Simulation summary

HSE06 run on Ru₇B₃ (P6₃mc, no. 186), phosphorus on the boron site, 1 in 12 (remark: doubtful: it includes the strain energy of another functional's geometry) finished: substitution energy E_sub = 0.0 eV
LDA run on Mg₂ZnS₂Se (Cmc2₁, no. 36), bismuth on the zinc site, 1 in 8 (remark: doubtful: it includes the strain energy of another functional's geometry) finished: substitution energy E_sub = 2.9 eV
r2SCAN run on CoPd₅ (R32, no. 155), ruthenium on the cobalt site, 1 in 4 finished: substitution energy E_sub = 0.5 eV
PBEsol run on In₅AlP₂As₄ (P3m1, no. 156), antimony on the phosphorus site (next to 3 Al and 1 In), 1 in 8 finished: substitution energy E_sub = 0.4 eV
PBEsol run on Mg₂SiO₄ (P3̄m1, no. 164), gold on the silicon site, 1 in 6 finished: substitution energy E_sub = 10.7 eV
HSE06 run on CdS (R3m, no. 160), selenium on the sulfur site (site 3 of 3), 1 in 12 (remark: doubtful: it includes the strain energy of another functional's geometry) finished: substitution energy E_sub = 0.1 eV
r2SCAN run on MgPt₂ (I4₁/amd, no. 141), zinc on the magnesium site, 1 in 8 finished: substitution energy E_sub = 0.8 eV
MS0 run on V₆IrAl (Pm3̄, no. 200), ruthenium on the iridium site, 1 in 4 (remark: doubtful: it includes the strain energy of another functional's geometry) finished: substitution energy E_sub = 1.1 eV
PBEsol run on PtRh₂S₄ (I4₁/amd, no. 141), arsenic on the sulfur site, 1 in 16 finished: substitution energy E_sub = 0.5 eV
r2SCAN run on D022 VAl₃, rhenium on the vanadium site, 1 in 9 finished: substitution energy E_sub = 0.6 eV
BEEF-vdW run on Pb₅Sn₂Se₂Te₅ (Cm, no. 8), bismuth on the lead site (site 2 of 5), 1 in 15 (remark: doubtful: it includes the strain energy of another functional's geometry) finished: substitution energy E_sub = 1.1 eV
MACE-MPA-0 (machine-learned potential) run on Ca₂Rh₃Al (R3̄m, no. 166), zinc on the aluminum site, 1 in 4 finished: substitution energy E_sub = 0.9 eV
WC run on wurtzite MgSe (P6₃mc, no. 186), sulfur on the selenium site, 1 in 18 (remark: doubtful: it includes the strain energy of another functional's geometry) finished: substitution energy E_sub = -0.5 eV
r²SCAN+SOC run on BaRh₂SnAs (I4mm, no. 107), zinc on the arsenic site, 1 in 5 (remark: doubtful: it includes the strain energy of another functional's geometry) finished: substitution energy E_sub = 1.3 eV
PET-OMat-S (machine-learned potential) run on WAl₁₂ (Im3̄, no. 204), silicon on the tungsten site, 1 in 4 finished: substitution energy E_sub = 2.4 eV
vdW-DF2 run on RbInBiH (R3m, no. 160), germanium on the bismuth site, 1 in 8 (remark: doubtful: it includes the strain energy of another functional's geometry) finished: substitution energy E_sub = 0.7 eV
TM run on L12 FePt₃, scandium on the iron site, 1 in 8 (remark: not the ground state; doubtful: it includes the strain energy of another functional's geometry) finished: substitution energy E_sub = -3.1 eV
PBEsol run on Sr₃V₂O₈ (R3̄m, no. 166), sulfur on the oxygen site (5-fold site), 1 in 32 finished: substitution energy E_sub = 3.1 eV
PBEsol run on stannite-type Cu₂CdSnTe₄, iodine on the tellurium site, 1 in 16 finished: substitution energy E_sub = 0.1 eV
r²SCAN+rVV10 run on PbSnS₂ (R3m, no. 160), antimony on the sulfur site (6-fold site), 1 in 14 finished: substitution energy E_sub = 1.6 eV
SG4 run on CaRh₆As₄ (P6̄m2, no. 187), tin on the arsenic site (9-fold site), 1 in 12 (remark: doubtful: it includes the strain energy of another functional's geometry) finished: substitution energy E_sub = 0.6 eV
r²SCAN+rVV10 run on Ra₂ScSbO₆ (Fm3̄m, no. 225), magnesium on the scandium site, 1 in 4 finished: substitution energy E_sub = 4.9 eV
PET-OMat-S+D3(BJ) (machine-learned potential) run on CdTe, rhenium on the cadmium site, 1 in 16 finished: substitution energy E_sub = 4.2 eV
PBEsol run on Ni₆Cu₄Sn₃Bi (Cm, no. 8), antimony on the tin site (8-fold site), 1 in 9 finished: substitution energy E_sub = 0.1 eV
PET-OMat-S (machine-learned potential) run on Hf3GaN2 (P63/mmc), P substituting for N, 1 in 16 finished: substitution energy E_sub = 3.0 eV
LAK run on K₂BaTa₃O₉ (P3̄m1, no. 164), zirconium on the tantalum site (site 2 of 2), 1 in 6 (remark: doubtful: it includes the strain energy of another functional's geometry) finished: substitution energy E_sub = -2.1 eV
PBEsol run on Ta2RuSi2 (C2/m), Ag substituting for Ru, 1 in 6 finished: substitution energy E_sub = 3.0 eV
AM05 run on Sr₃MgP (Pm3̄m, no. 221), antimony on the phosphorus site, 1 in 8 (remark: doubtful: it includes the strain energy of another functional's geometry) finished: substitution energy E_sub = 1.1 eV
PET-OMat-S (machine-learned potential) run on kotulskite (PdTe) (P6₃/mmc, no. 194), iridium on the palladium site, 1 in 16 finished: substitution energy E_sub = 0.8 eV
SevenNet-l3i5 (machine-learned potential) run on Ba₃Mg₄La (P4/mmm, no. 123), zirconium on the lanthanum site, 1 in 4 finished: substitution energy E_sub = 0.6 eV
PBEsol run on Sn2TiO4 (P42/mbc), Na substituting for Sn, 1 in 8 finished: substitution energy E_sub = -0.3 eV
PBEsol run on Cu₃BiO₄ (Pm3̄n, no. 223), chlorine on the oxygen site, 1 in 16 finished: substitution energy E_sub = 1.7 eV